{"compound": "ZrAuCu₄", "space_group": "F-43m", "system": "neutral Au on the Cu site, 24-atom cell, μi = μi(pure element)", "method": "r2SCAN", "formation enthalpy [eV]": 0.14}
{"compound": "LaCoNi", "space_group": "P-6m2", "system": "neutral Co-on-Ni antisite, 24-atom cell, from the pure elements", "method": "r2SCAN", "remark": "doubtful: it includes the strain energy of another functional's geometry", "formation enthalpy [eV]": 0.13}
{"compound": "WMoS4", "system": "neutral Mo vacancy in a sheet, 24-atom cell, from the pure elements", "method": "LDA", "remark": "doubtful: it includes the strain energy of another functional's geometry", "formation enthalpy [eV]": 7.54}
{"compound": "YSc4In3N8", "space_group": "Pm", "system": "neutral Sc vacancy (site 3 of 4), 32-atom cell, from the pure elements", "method": "r2SCAN", "formation enthalpy [eV]": 9.70}
{"compound": "TiMoN", "space_group": "P4/nmm", "system": "neutral Ti vacancy, 24-atom cell, from the pure elements", "method": "PET-OMAD-S (machine-learned potential)", "formation enthalpy [eV]": 4.87}
{"compound": "GeSiO4", "space_group": "Pmmm", "system": "neutral Si vacancy (site 2 of 2), 48-atom cell, from the pure elements", "method": "MACE-MPA-0 (machine-learned potential)", "formation enthalpy [eV]": 13.00}
{"compound": "V₆MoFe", "space_group": "P4/mmm", "system": "neutral Fe on the vanadium site (site 2 of 3), 32-atom cell, μi = μi(pure element)", "method": "r2SCAN", "formation enthalpy [eV]": -0.08}
{"compound": "ScSb₃Se₄Te₂", "space_group": "P1", "system": "neutral vacancy on the Te sublattice (site 1 of 2), 30-atom cell, μi = μi(pure element)", "method": "SevenNet-0+D3(BJ) (machine-learned potential)", "formation enthalpy [eV]": 1.14}
{"compound": "NaHF2", "space_group": "Pnnm", "system": "neutral Na vacancy, 32-atom cell, from the pure elements", "method": "PBEsol", "formation enthalpy [eV]": 7.10}
{"compound": "LaBiO₂Te", "space_group": "I4mm", "system": "neutral Bi on the La site, 25-atom cell, μi = μi(pure element)", "method": "r2SCAN", "formation enthalpy [eV]": 5.78}
{"compound": "Sr₂Ir₄InSb₃", "space_group": "P-4m2", "system": "neutral vacancy on the Sb sublattice (5-fold site), 40-atom cell, μi = μi(pure element)", "method": "r2SCAN", "formation enthalpy [eV]": 3.52}
{"compound": "PdAu₇", "space_group": "Fm-3m", "system": "neutral Pd interstitial, 32-site supercell, μ_Pd at the Pd-rich limit", "method": "TM", "remark": "doubtful: it includes the strain energy of another functional's geometry", "formation enthalpy [eV]": 3.84}
{"compound": "Sr₂Pt₄Ga₃As", "space_group": "C222", "system": "neutral vacancy on the Ga sublattice (4-fold site), 30-atom cell, μi = μi(pure element)", "method": "PBEsol", "formation enthalpy [eV]": 1.06}
{"compound": "ScZrRuAg", "space_group": "P4mm", "system": "neutral Sc on the Zr site, 32-atom cell, μi = μi(pure element)", "method": "PET-OMat-S (machine-learned potential)", "formation enthalpy [eV]": -0.39}
{"compound": "ZrSi₂C₃", "space_group": "Pmm2", "system": "neutral H at an interstitial site, 24-atom cell, μi = μi(pure element)", "method": "PBEsol", "formation enthalpy [eV]": 0.28}
{"compound": "ordered Ga₀.₄Al₀.₆P", "space_group": "I-4m2", "system": "neutral Ga on the Al site (site 2 of 2), 50-atom cell, μi = μi(pure element)", "method": "HSE06", "formation enthalpy [eV]": 0.44}